DFT results

crystal & functional & remark & transition-state energy relative to the adsorbed reactant [eV] \\
\hline
Cl atom transfer from adsorbed MoO$_2$Cl to the Si-terminated Mo$_3$Si(110) surface, leaving MoO$_2$* & optB88-vdW//rev-vdW-DF2 & the same calculation in rev-vdW-DF2 missed its lab check & 0.35 \\